DFT results

wolframite-type MoMgO4(0 0 1), 9.8 Å thick | PET-MAD-S 1.6 (machine-learned potential) | surface energy σ: 0.90 J/m^2